formula & functional & remark & forward activation barrier from the adsorbed reactant [eV] \\
\hline
CCHCHCHC(C)CC* → CCHCHCHCC* + C2* on Mo(321) & RPBE//rev-vdW-DF2 & - & 0.34 \\
CH3C(CH)OH* dissociation to CH3C(C)OH* + H* at the (0001) surface of ruthenium & rev-vdW-DF2 & this method missed its lab check & 0.23 \\